r²SCAN+rVV10 gives a random alloy of BiAsTe₃ [R3̄m, rhombohedral] a ΔEf of -0.11 eV/atom. r2SCAN gives a random alloy of CdₓSr₁₋ₓCN₂ (x = 0.233) [R3̄m, rhombohedral] a ΔEf of -0.75 eV/atom. r2SCAN gives a random alloy of ScS₁₋ₓPₓ (x = 0.5) [Fm3̄m, cubic] a ΔEf of -1.96 eV/atom. r²SCAN+U predicts that a random alloy of Zn0.25Fe0.75Cr2O4 [Fd-3m] has a ΔEf of -2.19 eV/atom. r2SCAN predicts that a random alloy of MoₓW₁₋ₓO₃ (x = 0.125) [P2₁/c, monoclinic] has a ΔEf of -2.28 eV/atom. r2SCAN predicts that Cl7 O5 Os3 Rb2 [C2/c, monoclinic] has a ΔEf of -1.25 eV/atom. r²SCAN+U gives a random alloy of SrₓCa₁₋ₓV₃O₇ (x = 0.125) [Pnma, orthorhombic] a ΔEf of -2.72 eV/atom. r2SCAN predicts that a random alloy of SrₓBa₁₋ₓO₂ (x = 0.743) [I4/mmm, tetragonal] has a ΔEf of -2.08 eV/atom. r2SCAN predicts that a random alloy of MnAl0.75Ir0.25 [P4/mmm] has a ΔEf of -0.37 eV/atom. r2SCAN gives CeNiSi2 [Cmcm] a ΔEf of -0.84 eV/atom. r²SCAN+rVV10 gives a random alloy of SnS₁₋ₓTeₓ (x = 0.375) [Pnma, orthorhombic] a ΔEf of -0.40 eV/atom. r2SCAN predicts that Cr3 O24 S6 Zn1 [R3, rhombohedral] has a ΔEf of -1.63 eV/atom. r²SCAN+rVV10 predicts that a random alloy of InₓGa₁₋ₓP (x = 0.892) [F4̄3m, cubic] has a ΔEf of -0.36 eV/atom. r²SCAN+U predicts that a random alloy of (FeₓTi₁₋ₓ)₂O₃ (x = 0.75) [R3̄c, rhombohedral] has a ΔEf of -2.12 eV/atom. r2SCAN predicts that a random alloy of BₓCr₁₋ₓAs (x = 0.933) [F4̄3m, cubic] has a ΔEf of -0.03 eV/atom. r2SCAN predicts that NbS [P-6m2] has a ΔEf of -1.07 eV/atom. r²SCAN+rVV10 gives a random alloy of Mo0.743W0.257Se2 [R3m] a ΔEf of -0.72 eV/atom. r2SCAN predicts that a random alloy of NiₓPd₁₋ₓSi (x = 0.25) [Pnma, orthorhombic] has a ΔEf of -0.48 eV/atom. r2SCAN predicts that a random alloy of SnₓSi₁₋ₓO₂ (x = 0.619) [P4₂/mnm, tetragonal] has a ΔEf of -2.14 eV/atom. r²SCAN+rVV10 gives Pd1 Se4 Ti1 [P2/m, monoclinic] a ΔEf of -0.74 eV/atom. r2SCAN gives a random alloy of Cr₂.₂₅Ta₀.₇₅B₄ [Immm, orthorhombic] a ΔEf of -0.45 eV/atom. r2SCAN gives a random alloy of TiₓHf₁₋ₓSi (x = 0.5) [Pnma, orthorhombic] a ΔEf of -0.81 eV/atom. r2SCAN gives Ge2 Hf1 O6 [C2/c, monoclinic] a ΔEf of -2.43 eV/atom. r²SCAN+rVV10 gives a random alloy of HgₓMn₁₋ₓSe (x = 0.75) [F4̄3m, cubic] a ΔEf of -0.39 eV/atom.